Q: What does DFT-HSE06 give for γ-MgH$_2$ (uniaxially strained by +0.8% along [010])?
A: The maximum first-shell H–neighbour separation r$_{max}$ is 1.995 Å and the mean transverse normal strain is -0.176 %.

Q: What does rVV10 give for C$_{48}$H$_{20}$Cl$_4$ [P$\bar{1}$] (at p = 2 GPa)?
A: The maximum first-shell H–neighbour separation r$_{max}$ is 1.090 Å and the (V − V$_0$)/V$_0$ is -9.702 %.